DFT results

Compound, System, Method, E_strained − E_unstrained [meV/atom], Mean normal membrane stress (tension positive) [N/m]
Zr2S3Se, "two-dimensional crystal, biaxial in-plane strain ε = -0.8%", PET-OMat-S+D3(BJ) (machine-learned potential), 1.475, -0.812